Simulation summary

## VRuCoGa (F4̄3m, No. 216)
r2SCAN results
lattice parameter along the a axis: 5.873 Å
mass density: 9.202 g/cm³
average nearest-neighbour interatomic distance: 2.543 Å
separation of the closest pair of atoms: 2.543 Å

## Nb₂AsP (C2, No. 5), v_Nb[0] defect (site 2 of 4), 36-atom cell, from the pure elements
HSE06 results
remark: doubtful: it includes the strain energy of another functional's geometry
formation energy E_f: 4.9 eV

## Ni2Se3 (R-3c), neutral Ni vacancy, 30-atom cell
optB86b-vdW results
electronic DOS in a window of about ±0.4 eV centered on the Fermi energy: 0.619 states/eV per atom

## TiPdNiAu(100) (I4̄m2, No. 119), 7.7 Å film
r2SCAN results
average nearest-neighbour interatomic distance: 2.605 Å
z_max − z_min of the slab's atomic positions: 6.096 Å
separation of the closest pair of atoms: 2.534 Å

## Zr₂AgSe₄ (I4₁/amd, No. 141), Sb_Ag defect, 1 in 4
HSE06 results
substitution energy: 2.8 eV

## In2AlTe4 (I-42m)
r2SCAN results
remark: doubtful: it relaxed to a cell whose proportions differ from the given one's by over 8%
electronic DOS in a window of about ±0.4 eV centered on the Fermi energy: 0.315 states/eV per atom

## Au₅Ag₇ (Pmm2, No. 25)
LDA results
electronic DOS in a window of about ±0.4 eV centered on the Fermi energy: 0.268 states/eV per atom

## HfZr₃Pt₄Al₂Bi₂ (C2, No. 5)
PBEsol results
mean atomic volume: 21 A^3/atom

## Si4C (C2/m), neutral Si vacancy (site 2 of 4), 30-atom cell, Si-rich
PET-MAD-S 1.6 (machine-learned potential) results
formation energy E_f: 2.6 eV

## YTi₃Pd₁₂ (P4/mmm, No. 123), Bᵢ[0] defect, 32-atom cell
TM results
electronic DOS in a window of about ±0.4 eV centered on the Fermi energy: 0.893 states/eV per atom

## Zr₃Rh₂AuAl₃(101̄0) (P6̄2m, No. 189), 18.8 Å film
MS-B86bl results
electronic DOS in a window of about ±0.2 eV centered on the Fermi energy: 0.538 states/eV per atom

## InGa₄NAs₄ (R3m, No. 160)
HSE06 results
calculated band gap: 0.0 eV

## LaPdIn₄Ga₂ (P4/mmm, No. 123), Mg_In defect, 1 in 16
r²SCAN+SOC results
electronic DOS in a window of about ±0.4 eV centered on the Fermi energy: 0.285 states/eV per atom

## Sn₃Pt₂S₈Se₂ (P3m1, No. 156), v_S[0] defect (site 4 of 8), 60-atom cell, from the pure elements
LDA results
remark: doubtful: it includes the strain energy of another functional's geometry
formation energy E_f: 2.8 eV

## SnCl₂ (C2/m, No. 12), v_Cl[0] defect (site 2 of 3), 27-atom cell, Cl-rich
rVV10 results
formation energy E_f: 3.1 eV

## CrSn₄Se₈ (R3̄m, No. 166), v_Se[0] defect (3-fold site), 26-atom cell
PBEsol+DMFT results
max. long-lived d moment (PM state): 3.043 μ_B
largest instantaneous d-electron local moment: 3.330 μ_B